Calculated properties

[ωB97M-V/SMD//B3LYP-D4] fifth transition state in the aqueous oxidation of the In-P bond of In(OH)2(H2O)-PH2 (a cluster model of InP) by H2O2, 2 further explicit waters, etchant at 1 mol/L, multistep oxidation; at this point: 2 H transfers: WBI of the In–P bond to the leaving group = 0.67, central In atomic charge (IAO) = 1.37 e, IAO atomic charge on the departing P atom = 0.86 e